DFT results

r2SCAN meta-GGA predicts that Fe3CoSi4 in R3 (+1.2% biaxial strain in the (0001) plane) (remark: doubtful) has an E(ε) − E(0) of 4.239 meV atom⁻¹ and an average in-plane stress (tensile positive) of 5.201 GPa.